Simulation summary

r²SCAN predicts that AgCdN3O6 (R3, no. 146) has an average volume per atom of 13.4 Å³/atom.